Calculated properties

compound & space group & system & functional & remark & result \\
\hline
short-circuited Mo(110)/Pca2_1-ZrO$_{2}$(001)/Mo(110) heterostructure & - & 8 cation planes thick, bcc Mo strained to fit the film, abrupt single-domain model, polarization counted from cubic fluorite, with 1 O removed for each outermost cation at its top interface, polarized away from the top interface & PBEsol with a finer k-mesh on r2SCAN+rVV10 geometries & the same calculation in HSE06 missed its lab check & n-type Schottky barrier with polarisation pointing away from the interface 1.01 eV; electron barrier height for polarization directed toward the interface 1.19 eV; E$_{F}$ − E$_{V}$ at the interface that the polarisation points away from 2.84 eV; Schottky barrier for holes Φ$_{Bp}$ (P toward the contact) 2.66 eV \\
acid hydrolysis of the Si–O bond in the SiO$_{2}$ cluster model SiF$_{3}$-OSiH$_{3}$ by aqueous H$_{3}$O⁺ & - & 6 further explicit waters, etchant at 1 mol/L, associative path & PBE0-D3(BJ)/SMD//B3LYP-D4 & this method missed its lab check; in ωB97M-V/SMD it lies below a neighboring minimum, so is no barrier from that side; probably too high, as the hydronium must stay beside the bond & TS2 free energy referenced to the free reactants (H-transfer step, T = 25 °C) 25.0 kJ mol⁻¹ \\
the gas-phase ligand exchange MoBr4 + SiH(CH3)3 → MoHBr3 + SiBr(CH3)3 & - & - & transition-state theory with Eckart tunneling on r2SCAN-D4//ωB97X-D3(BJ) & not checked against measurements & decadic logarithm of the reaction rate constant in cm³ per molecule per second at 100 °C in the high-pressure limit -24.9; decadic logarithm of the reaction rate constant in cm³ per molecule per second at 200 °C in the high-pressure limit -22.7; decadic logarithm of the reaction rate constant in cm³ per molecule per second at 300 °C in the high-pressure limit -21.2; decadic logarithm of the reaction rate constant in cm³ per molecule per second at 400 °C in the high-pressure limit -20.2 \\
AlN (wurtzite), Be content 16.7% and Ge content 16.7% of cation sites & - & stress-free, one quasi-random Al32Be8Ge8N48 cell, lowest unconstrained path found for polarization reversal in 48 formula units & r2SCAN+rVV10 & - & V$_{TS}$ per cation 20.48 Å3; lattice parameter ratio c/a of the transition-state structure 1.626; computed bandgap energy (at the transition state) 3.1 eV \\
Q³ α-cristobalite SiO$_{2}$(101) surface (4.9 SiOH nm⁻²) & - & band of the Hf-O stretch of OH bonded to Hf (mixed with the bend of OH bonded to Hf; the 3rd highest in wavenumber of 3 such; 2 modes per cell) at the reacting site before the step Hf-O-H* + ZnEt2 → Hf-O-ZnEt* + C2H6 (earlier: HfCl4 binds at O-H and loses Cl as HCl, then H2O replaces the grafted group's Cl with OH, releasing HCl (three times)), 1.6 nm² cell & PBEsol & such values missed their lab check in r2SCAN+rVV10 & harmonic band position averaged over modes with intensities as weights 532 cm-1 \\
a-In-Ga-O (cation ratio In:Ga = 2:1) & - & O atom (neighbours In at 2.07 Å (which has 5 O), In at 2.08 Å (5 O), In at 2.24 Å (6 O)), defect-free, quenched sample 5, 1 eV broadening, energy scale calibrated to ZnO's measured peak & r2SCAN with a full core hole & not checked against measurements; a learned potential made the glass & O K-edge XANES peak height (absolute cross section, peak 1 of 3) 0.78 Mb; cross section at the 2nd of 3 maxima in the O K-edge NEXAFS 0.95 Mb; O K-edge XANES peak cross-section (peak 3 of 3) 0.49 Mb \\
bare β-Si3N4(0001) & - & O atom (bonded to C; O-C 1.13 Å) of intact adsorbed Mo(CO)6, coverage 0.67 per nm² & r2SCAN+rVV10 & the surface is metastable, as it has a lower form; at best metastable, as a reacted form is lower & height above the topmost non-hydrogen atom of the adsorbate-free surface 3.7 Å \\
a free-standing (100) film of 6 cation layers cut from β (C2/m) Ga2O3 & - & indexed on a 12.2 × 3.0 × 5.8 Å cell, 2×1 cell, bare, doped with 1 Sn for Ga and 1 N for O per 35 Å² cell, dopants in the outermost cation layer & r2SCAN on r2SCAN+rVV10 geometries & not checked against measurements & solution energy (taking up rutile SnO2 and NH3 and giving off β-Ga2O3 and H2O) 1.985 eV per Sn; change in vacuum-level discontinuity on dopant incorporation (surface near the dopants minus remote surface) 0.10 eV \\
bilayer WSSe along the AbA BcB → AbA CaC sliding path (bottom layer S-W-Se, top layer Se-W-S, read upward) & - & at -4% biaxial strain, sites lettered from the bottom, anions in capitals & LDA & not checked against measurements; the LDA lacks long-range dispersion & interlayer E$_{bind}$ 11.73 meV Å⁻² \\
monolayer SnSiSSe in the SnS structure (Si, S above, Sn, Se below) & - & in a form with no polar shift, on its own relaxed lattice & r²SCAN & not checked against measurements; the gap closes away from the polar form, so it's sensitive to the k-mesh & E$_{tot}$ w.r.t. the polar form 499.69 meV per 4-atom cell \\
substitutional N on an O site with added H near the amorphous SiO$_{2}$/amorphous InGaZnO$_{4}$ interface & - & 1.3 Å into the amorphous InGaZnO4 from interface 1 & HSE06 & one site in one model; the passivant doesn't stay bonded at the defect; its depth differs with its charge & integrated spin density in charge state +2 0.00 Bohr magnetons \\
tetragonal (P42/nmc) Hf0.5Zr0.5O2 with La on 6.25% of the cation sites, Y on 6.25% of the cation sites and compensating vacancies on 3.12% of the O sites & - & stress-free, one quasi-random Hf14Zr14La2Y2O62 cell & LDA & the same calculation in r2SCAN+rVV10 missed its lab check & direction-averaged clamped-strain static permittivity 34.2; minimum principal value of the static relative permittivity tensor at fixed strain 26.5; intermediate principal static κ at fixed strain 35.9; highest principal component of the static clamped-strain permittivity 40.3 \\
amorphous phase of In-Ga-Zn-O with 3:2:1 cation stoichiometry & - & Zn atom (bonded to 3 O and 1 H; to 4 O without the defect; 1.62 Å from the defect) at an O vacancy holding one H (charge +1; as H on metal; the missing O was bonded to 1 In, 1 Ga and 2 Zn; nearest metals Ga at 1.9 Å, Zn at 2.3 Å, In at 2.5 Å, Zn at 2.6 Å and Ga at 3.2 Å) & r²SCAN & not checked against measurements; a learned potential made the glass; includes a lasting rearrangement of the glass; without the cell's charged background, about 0.2 eV higher per unit of positive charge; with the core hole its sign may differ & initial-state Zn 1s core-level binding energy shift relative to the Zn average in the defect-free film 1.07 eV; initial-state contribution to the Zn 1s binding energy shift, referenced to the same atom with no defect present 0.70 eV \\
CuZn & Pm$\bar{3}$m, No. 221 & in shear on (110) along [1-11], other stresses relaxed & r²SCAN & - & energy increase ΔE relative to the unsheared crystal at 7% shear strain 2.3 meV/atom \\
polar orthorhombic (Pca21) ZrO2 with Ce on 12.5% of the cation sites & - & clamped to the polar phase's (111) plane at +2% biaxial strain, in its own lowest orientation, one quasi-random Zr28Ce4O64 cell & r2SCAN+rVV10 & not checked against measurements & shortest cell edge in the pseudocubic setting 5.156 Å; intermediate-length cell edge in the pseudocubic setting 5.175 Å; longest pseudocubic lattice constant 5.351 Å \\
a-Ga-Zn-O (cation ratio Ga:Zn = 1:2) & - & O atom (of a hydroxyl; neighbours Ga at 1.87 Å (which has 4 O), Zn at 2.03 Å (4 O); H at 0.976 Å; 0.98 Å from the defect) at interstitial H (charge -1; as a hydroxyl; nearest metals Ga at 2.3 Å, Zn at 2.4 Å, Ga at 2.6 Å, Ga at 2.7 Å and Zn at 2.8 Å) & r2SCAN ΔSCF & a learned potential made the glass; it may ionize in a larger cell; metals trap two of the electrons, and in HSE06 such forms are almost never as stable as charge +1; without the cell's charged background, about 0.2 eV higher per unit of positive charge & O 1s chemical shift in binding energy, referenced to the average of all O sites in the defect-free film 1.17 eV \\